Computed values

Formula & System & Method & Remark & Layer-resolved carrier fraction (layer 1 from the bottom, ne = 1×10¹³ cm⁻²) & Layer-resolved carrier fraction (layer 2 from the bottom, ne = 1×10¹³ cm⁻²) & Layer-resolved carrier fraction (layer 3 from the bottom, ne = 1×10¹³ cm⁻²) & Layer-resolved carrier fraction (layer 1 from the bottom, ne = 3×10¹³ cm⁻²) & Layer-resolved carrier fraction (layer 2 from the bottom, ne = 3×10¹³ cm⁻²) & Layer-resolved carrier fraction (layer 3 from the bottom, ne = 3×10¹³ cm⁻²) \\
\hline
3L H-MoTe2 (AbA CaC AbA) & stacking written from the bottom layer up, anion sites capitalized, field-effect doping with two symmetric gates, 300 K electronic temperature, no relaxation upon doping & rev-vdW-DF2 & not checked against measurements & 0.24 & 0.53 & 0.24 & 0.26 & 0.48 & 0.26 \\
a 3-layer stack of WSe2 in AbA CaC AbA stacking & sites lettered from the bottom, anions in capitals, doped by two symmetric gates, carriers at 300 K, atoms held fixed & rev-vdW-DF2 & not checked against measurements & 0.24 & 0.51 & 0.24 & 0.27 & 0.46 & 0.27 \\
3-layer MoSe2 with AbA BcB CaC stacking & stacking written from the bottom layer up, anion sites capitalized, field-effect doping with two symmetric gates, 300 K electronic temperature, no relaxation upon doping & rev-vdW-DF2 & not checked against measurements & 0.37 & 0.44 & 0.18 & 0.37 & 0.41 & 0.22 \\
3L-MoS2 with AbA/CaC/AbA stacking order & stacking written from the bottom layer up, anion sites capitalized, field-effect doping with two symmetric gates, 300 K electronic temperature, no relaxation upon doping & rev-vdW-DF2 & not checked against measurements & 0.24 & 0.53 & 0.24 & 0.27 & 0.46 & 0.27 \\
3L-WS2 with AbA/CaC/AbA stacking order & stacking written from the bottom layer up, anion sites capitalized, field-effect doping with two symmetric gates, 300 K electronic temperature, no relaxation upon doping & LDA & not checked against measurements & 0.24 & 0.53 & 0.24 & 0.26 & 0.48 & 0.26 \\